Computed values

DFT (PBEsol) gives HfIr2In in I4/mmm, no. 139 a bulk modulus of 223 GPa. PET-OMat-S (machine-learned potential) predicts that Ba2CaMgN8 in C2 has a volume of 16.6 Å³/atom.